Calculated properties

At the r²SCAN level, Sn solute at the bcc Mo Σ3 (110) twist boundary (substituted for Mo, areal solute concentration 4.75 atoms/nm²) shows a shortest Sn-Sn contact of 2.73 Å, a nearest-neighbour Sn–Mo spacing (minimum) of 2.77 Å, a Bader charge qB of the Sn impurity of -0.21 e and an additional expansion perpendicular to the boundary plane vs. the clean boundary of 0.12 Å.
At the r²SCAN level, the Σ13 (320)[001] symmetric tilt grain boundary in β-Sn (remark: r2SCAN puts another bulk phase lower; may depend on the cell's size) shows a minimum Sn-Sn separation of 2.97 Å.